## α-cristobalite SiO2(101) with 4.9 single silanols per nm², band of the twist of CH2 bonded to C and N (2 modes per cell) at the reacting site after the step O-H* + SiMe3(NEt2) → O-SiMe2(NEt2)* + CH4, 1.6 nm² cell
r²SCAN+rVV10 results
remark: such values missed their lab check in r2SCAN+rVV10; the product may have lower forms
harmonic band position averaged over modes with intensities as weights: 1337 cm⁻¹